Computed values

| Formula | Symmetry | System | Functional | Remark | Result |
|---|---|---|---|---|---|
| AgCsPo | P4/nmm | - | GGA-PBEsol | doubtful | m_h* (harmonic average over directions) 0.381 m_e |
| GaCo2Ta | Fm-3m | -3.6% (001) biaxial strain, out-of-plane dimension fixed | GGA-PBEsol | - | calculated bandgap energy 0.0 eV |